When HfTiSi2O8 (space group Cmmm) (1 + 1 superlattice) is calculated with GGA-PBE, the density is 5.708 g/cm³, the mean nearest-neighbor separation is 1.858 Å, the unit cell dimension a is 6.351 Å, the unit-cell parameter b is 6.494 Å, the cell length c is 5.792 Å and the mean bond length at the Ti site for 6-fold coordination is 1.975 Å.

When Cu2Li4GeSb (space group P-4m2) (1 + 1 superlattice) is calculated with GGA-PBE, the density is 4.982 g/cm³, the mean nearest-neighbor separation is 2.626 Å, the unit cell dimension a is 4.323 Å, the cell length c is 6.230 Å, the mean bond length at the Ge site for 8-fold coordination is 2.589 Å and the mean bond length at the Sb site for 8-fold coordination is 2.744 Å.

When ordered Pb2CSi0.5Ge0.5 (space group Pm) (2 + 2 superlattice) is calculated with GGA-PBEsol, the density is 8.182 g/cm³, the mean nearest-neighbor separation is 2.400 Å, the unit cell dimension a is 8.309 Å, the unit-cell parameter b is 4.038 Å, the cell length c is 11.55 Å and the β (conventional cell) is 92.71 °.

When MgPtTlSi (space group P63mc) is calculated with GGA-PBE, the density is 8.097 g/cm³, the mean nearest-neighbor separation is 2.689 Å, the unit cell dimension a is 4.107 Å, the cell length c is 12.69 Å and the mean bond length at the Tl site for 11-fold coordination is 3.448 Å.